Computed values

When In2Te5 (space group C2/m) (gap: own, wavelength: 589, thickness: 500) is calculated with r2SCAN+rVV10, the calculated energy of the absorption threshold above the fundamental gap is 0.51 eV, the calculated Kane energy E$_P$ of the lowest direct interband transition is 0.20 eV, the refractive index at a wavelength of 589 nm is 4.67 and the double refraction for 589 nm light is 1.674.